Calculated properties

## corundum (aluminum(III) oxide), Si_O center, dopant-favourable growth limit, (Δμ_Si, Δμ_O) = (0, -5.51) eV with respect to the elements
r2SCAN with HSE06 band edges results
remark: an unsure finite-size correction; not checked against measurements
formation energy with Fermi level at valence band top (charge +6): -13.06 eV

## substrate-free ZrO2 film with a thickness of 6 cation layers, cut parallel to the (001) plane of the polar Pca21 crystal, c as the polar axis, per 1×2 cell of area 53 Å²: 1 Zn replacing Zr in the innermost layers, 1 O missing, negative surface decorated with 2 H⁺ and positive surface with as many OH⁻
one-shot HSE06 on r2SCAN+rVV10 orbitals and geometries results
remark: not checked against measurements; the doped film is only metastable; sensitive to the arrangement of H; the k-mesh can miss a band edge
ionisation energy (polarization's positive face): 7.26 eV
ionisation energy (polarization's negative face): 7.88 eV
electron affinity (polarization's positive face): 2.13 eV
electron affinity (polarization's negative face): 2.74 eV
calculated band gap (counting any surface states): 5.13 eV

## gas-phase formation of RhH(CO)2 and GeH3Cl from RhCl(CO)2 and GeH4 via ligand exchange
PW6B95-D3(BJ)//ωB97X-D3(BJ) results
remark: not checked against measurements
reaction enthalpy at 298 K: 17.2 kJ/mol

## Si(OSiH3)3-H + H2SO5 reaction in water oxidizing the Si-H bond (cluster model of silicon's native oxide), multi-step oxidation pathway, 3 extra explicit waters, 1 mol L⁻¹ pre-associated etchant
ωB97M-V/SMD//B3LYP-D4 results
remark: this method missed its lab check; the change with temperature is unreliable
Gibbs energy barrier at 80 °C (largest rise from the reactants or any minimum reached first): 138.4 kJ/mol
log10 of the Eyring rate per bond in s⁻¹ (80 °C, 1 mol/L of preassociated etchant): -7.6
Gibbs energy barrier at 130 °C (largest rise from the reactants or any minimum reached first): 148.9 kJ/mol
log10 of the Eyring rate per bond in s⁻¹ (130 °C, 1 mol/L of preassociated etchant): -6.4